First-principles data

Y4HfN5 (I4) by r2SCAN meta-GGA (remark: metallic, and in good metals electrons carry most of the heat) => bulk modulus divided by modulus of rigidity 1.31, longitudinal sound velocity 7.11 km/s, transverse sound velocity 4.37 km/s, mean sound velocity vm 4.83 km/s, Debye temperature TD 598 K, minimum phonon thermal conductivity 1.5 W/(m·K)